Simulation summary

When HfNbO4 (space group C2/m) is calculated with DFT-r2SCAN, the density of states within about 0.4 eV of the Fermi energy is 0.305 states/eV per atom.
When Ti3Al (space group P63/mmc) (-2.4% biaxial strain in the (10-10) plane) is calculated with SevenNet-0 (machine-learned potential), the strain energy is 5.517 meV per atom and the mean in-plane normal stress in the tension-positive convention is -2.272 GPa.
When InBi (space group Fm3̄m) is calculated with DFT-PBEsol, the density of states within about 0.2 eV of the Fermi energy is 0.627 states/eV per atom, the mean Fermi speed is 11.17 10⁵ m/s, the Voigt–Reuss–Hill shear modulus is 10.31 GPa, the Hill-averaged Young's modulus is 28.98 GPa, the C11 is 111.5 GPa and the C12 is 20.27 GPa.
When Be₃Zn₄S₅Se₂ (space group R3m) is calculated with MACE-MPA-0 (machine-learned potential), the Voigt–Reuss–Hill shear modulus is 37.79 GPa, the Hill-averaged Young's modulus is 97.68 GPa, the C11 is 132.7 GPa, the C12 is 58.42 GPa, the C13 is 42.28 GPa and the C33 is 155.1 GPa.
We ran MS2 on W₃MoO₁₂ (space group I4mm) (P = 12 GPa) (remark: doubtful) and found that its hole effective mass (harmonic mean over directions) is 1.566 m_0.
We ran DFT-HSE06 on AlB₂N₂P (space group Imm2) and found that its density of states within about 0.2 eV of the Fermi energy is 0.100 states/eV per atom.
We ran OFR2 on Ta₂CrOs (space group P4/mmm) and found that its formation energy is -0.30 eV/atom.
When rock-salt BaO (space group Fm3̄m) ([001]–[110] shear strain: +4.5%) is calculated with DFT-HSE06, the average nearest-neighbor distance is 2.765 Å, the min. O–1NN distance is 2.765 Å and the distance from oxygen to the furthest atom in its first coordination sphere is 2.765 Å.
We ran MS-B86bl on TaNbCo₃Al₃ (space group P4mm) and found that its calculated bandgap energy is 0.00 eV.
We ran DFT-PBEsol on Sr₂ScNbO₆ (space group I4/m) and found that its V/N is 12.9 Å^3/atom.
When Co₂Mo₂Si₃Ge (space group P4mm) is calculated with DFT-HSE06, the formation energy is 0.04 eV/atom.
When HgInGa₄Se₈ (space group P4̄2m) is calculated with BEEF-vdW, the V/N is 28.2 Å^3/atom.